| Crystal | Symmetry | System | Method | Remark | κ_lat at 300 K with the defects modeled as pure mass disorder [W/(m·K)] |
|---|---|---|---|---|---|
| wurtzite AlN | P63mc | Hf on Al's site, charge +1, no free-carrier scattering, 1e20 defects/cm³, averaged over directions | PBEsol (partly with r2SCAN force constants) + T-matrix and Boltzmann transport | the same calculation in r2SCAN missed its lab check on dopants that give free carriers | 113 |